Simulation summary

[r2SCAN] Mo3B2 [P4/mbm], (201) surface, ending in B over Mo: direction-averaged surface stress (tensile positive) = 3.5 N/m
[r2SCAN] ordered Sc0.125Al0.875N (0 2 1) [#8], Al4N3-terminated, with N beneath, from the bulk band edges: valence band maximum below the vacuum level = 6.37 eV